HSE06 hybrid DFT run on Ni2PtPd5Co4 in P1, #1, P1 order with 40% unlike pairs (remark: doubtful: the cells may be in different spin or electronic states, so their differences needn't come from the stated change) finished: DOS near EF (about ±0.4 eV) = 0.332 states/eV per atom, spin polarization ratio near the Fermi energy = -28.62 %, largest local spin magnetic moment μ_spin = 2.329 μ_B
DFT (PBEsol) run on LaB2C in R-3m finished: DOS near EF (about ±0.4 eV) = 0.303 states/eV per atom, shear modulus (VRH average) = 102.9 GPa, Hill-averaged Young's modulus = 250.7 GPa, elastic stiffness c11 = 336.2 GPa, elastic stiffness c12 = 66.94 GPa, elastic stiffness c13 = 73.14 GPa
HSE06 hybrid DFT run on Rh4Ni3PtGe4 in P-43m finished: DOS near EF (about ±0.4 eV) = 0.348 states/eV per atom
r2SCAN meta-GGA run on TaAl2C2 in C2/c, #15 finished: DOS near EF (about ±0.4 eV) = 0.248 states/eV per atom
DFT (PBEsol) run on WGeSi2O8 in P3, #143 finished: DOS near EF (about ±0.4 eV) = 0.463 states/eV per atom
DFT-LDA run on CuPtO4 in I41md, #109 finished: DOS near EF (about ±0.4 eV) = 0.765 states/eV per atom, largest local spin magnetic moment μ_spin = 0.011 μ_B
DFT (PBEsol) run on Sn4Si3 in R3m, #160, +2% biaxial strain in the (0001) plane finished: DOS near EF (about ±0.4 eV) = 0.112 states/eV per atom, strain energy = 7.483 meV atom⁻¹, average in-plane stress (tensile positive) = 2.101 GPa
rVV10 run on Pd2PTe3 in P-3m1, #164 finished: DOS near EF (about ±0.4 eV) = 0.414 states/eV per atom
r2SCAN meta-GGA run on PtPdB in Fdd2, #43 finished: DOS near EF (about ±0.4 eV) = 0.248 states/eV per atom, relative energy vs. Pmn21 ordering = -8.759 meV atom⁻¹
HSE06 hybrid DFT run on Li6LuSe8 in Fm-3m, #225 finished: DOS near EF (about ±0.4 eV) = 0.716 states/eV per atom
rev-vdW-DF2 run on Ge3Sb2Se2Te4 in R3m, #160 finished: DOS near EF (about ±0.4 eV) = 0.279 states/eV per atom
DFT (PBEsol) run on Zn2GdSiGe in P4/nmm, #129 finished: DOS near EF (about ±0.4 eV) = 0.569 states/eV per atom, spin polarization ratio near the Fermi energy = -42.04 %, largest local spin magnetic moment μ_spin = 6.741 μ_B, relative energy vs. P4/mmm ordering = 5.633 meV atom⁻¹
DFT (PBEsol) run on PtNi2Co2Fe in Amm2, #38, Amm2 order with 50% unlike pairs finished: DOS near EF (about ±0.4 eV) = 1.085 states/eV per atom, spin polarization ratio near the Fermi energy = -46.78 %, largest local spin magnetic moment μ_spin = 2.693 μ_B, relative energy vs. Cm ordering = 7.797 meV atom⁻¹
r2SCAN meta-GGA run on barium iron tantalate (Ba2FeTaO6) in P4/mmm, #123, P4/mmm order with 33% unlike pairs finished: DOS near EF (about ±0.4 eV) = 0.136 states/eV per atom, spin polarization ratio near the Fermi energy = -65.66 %, largest local spin magnetic moment μ_spin = 4.004 μ_B
HISS run on Ni2PtCoSi4 in Fmm2, #42, I4mm order with 100% unlike pairs finished: DOS near EF (about ±0.4 eV) = 0.205 states/eV per atom
DFT (PBEsol) run on Ca3FeNb2O9 in P-3m1 finished: DOS near EF (about ±0.4 eV) = 0.160 states/eV per atom, spin polarization ratio near the Fermi energy = -86.22 %, largest local spin magnetic moment μ_spin = 3.567 μ_B
DFT-LDA run on NpCuTe2 in P21/c finished: DOS near EF (about ±0.4 eV) = 1.854 states/eV per atom, spin polarization ratio near the Fermi energy = 97.79 %, largest local spin magnetic moment μ_spin = 3.685 μ_B
DFT-LDA run on C4H2N2Se4 in P21/c, at 4.5 GPa finished: DOS near EF (about ±0.4 eV) = 0.262 states/eV per atom
optPBE-vdW run on Pd2BiSbAs2 in P21 finished: DOS near EF (about ±0.4 eV) = 0.418 states/eV per atom
HSE06 hybrid DFT run on V5W3Pd4 in Imm2 (remark: doubtful: the average over energy may be far from the value at the Fermi level itself, and can even change the other way) finished: DOS near EF (about ±0.4 eV) = 0.517 states/eV per atom
SOGGA run on Cu7Ni5 in P3m1, #156 finished: DOS near EF (about ±0.4 eV) = 0.936 states/eV per atom, spin polarization ratio near the Fermi energy = -1.44 %, largest local spin magnetic moment μ_spin = 0.473 μ_B
mTASK run on Mo2TaO8 in P-3m1, #164 finished: DOS near EF (about ±0.4 eV) = 0.281 states/eV per atom
DFT (PBEsol) run on ZnIrBr6 in R-3 finished: DOS near EF (about ±0.4 eV) = 0.533 states/eV per atom
r2SCAN meta-GGA run on Mn2RhIr5Zr8 in Cm, #8 finished: DOS near EF (about ±0.4 eV) = 0.684 states/eV per atom, spin polarization ratio near the Fermi energy = -5.80 %, largest local spin magnetic moment μ_spin = 3.684 μ_B
SCAN run on PdFe3Ir3 in Cmcm, #63, at 9 GPa finished: DOS near EF (about ±0.4 eV) = 0.852 states/eV per atom, largest local spin magnetic moment μ_spin = 3.044 μ_B
HSE06 hybrid DFT run on W4V2C3N3 in P3m1, #156 finished: DOS near EF (about ±0.4 eV) = 0.179 states/eV per atom
MN15-L run on Au9In3Bi2Sb in R3, at 8 GPa finished: DOS near EF (about ±0.4 eV) = 0.313 states/eV per atom
SG4 run on triplatinum tetroxide (Pt3O4) in Pm-3n, #223, -0.5% uniaxial strain along [001] (remark: doubtful) finished: DOS near EF (about ±0.4 eV) = 0.658 states/eV per atom
HSE06 hybrid DFT run on Ni2GeS4 in Fd-3m, #227, +1.5% biaxial strain in the (001) plane (remark: doubtful: the cells may differ in a second way, such as a distortion that only some of them made, so their differences needn't come from the stated change) finished: DOS near EF (about ±0.4 eV) = 0.435 states/eV per atom, strain energy = -12.80 meV atom⁻¹, average in-plane stress (tensile positive) = -4.820 GPa
GFN1-xTB (tight binding) run on Nb2MoReSe8 in P3m1, -3% biaxial strain in the (0001) plane (remark: doubtful: it relaxed to a cell whose proportions differ from the given one's by over 8%) finished: DOS near EF (about ±0.4 eV) = 0.768 states/eV per atom, strain energy = 11.57 meV atom⁻¹, average in-plane stress (tensile positive) = -3.336 GPa
HSE06 hybrid DFT run on Cu3AgPd2 in I4/mmm, #139, I4/mmm order with 67% unlike pairs finished: DOS near EF (about ±0.4 eV) = 0.179 states/eV per atom
DFT (PBEsol) run on NiCuO2 in Pmmm, #47 finished: DOS near EF (about ±0.4 eV) = 0.555 states/eV per atom